Computed values

SnPbSe2 (P4/mmm)
functional: HSE06
remark: doubtful: it includes the strain energy of another functional's geometry
alloy formation enthalpy from the Fm$\bar{3}$m parent compounds SnSe and PbSe: 5.796 meV per atom

hexagonal Hf$_{5}$ZrN$_{6}$ (P$\bar{6}$2m), (10$\bar{1}$0) surface, t$_{film}$ = 4.7 Å
functional: PBE
specific surface energy: 2.49 J m-2

trigonal ordered MoSe$_{0.25}$Te$_{1.75}$ (P3m1), neutral H$_\text{i}$ defect, relative to the pure elements, supercell of 36 atoms
functional: rev-vdW-DF2
defect formation energy: 0.64 eV

tetragonal NaGaSe$_{2}$ (I4/mcm), (101) surface, t$_{film}$ = 4.9 Å
functional: optB88-vdW
remark: doubtful: it includes the strain energy of another functional's geometry
specific surface energy: 0.34 J m-2

2H-TaS2 (P63/mmc), sheet, 1 layer
functional: rev-vdW-DF2
mean density of states in a window of roughly ±0.2 eV centred on E$_{F}$: 0.752 states/eV per atom

delta-tungsten mononitride (P$\bar{6}$m2), (11$\bar{2}$0) surface, t$_{film}$ = 10.0 Å
functional: PBEsol
calculated band gap E$_{g}$: 0.00 eV

TiSi$_{2}$ (titanium disilicide), (001) slab, with a thickness of about 7 Å
functional: PBEsol
E$_{vac}$ − E$_{F}$: 4.49 eV

TiVSi4 (Amm2), (010) surface, 7.0 Å film
functional: rev-vdW-DF2
remark: doubtful: it includes the strain energy of another functional's geometry
specific surface energy: 2.01 J m-2